{"compound": "Y2Mo4Al3C3 i-MAX phase", "method": "r2SCAN meta-GGA", "theoretical band-gap energy [eV]": 0.0}
{"compound": "orthorhombic Ti3CoAu", "space_group": "No. 63", "method": "r2SCAN meta-GGA", "C11 [GPa]": 202, "C12 [GPa]": 116, "C13 [GPa]": 94.6, "C22 [GPa]": 187, "C23 [GPa]": 121, "C33 [GPa]": 182}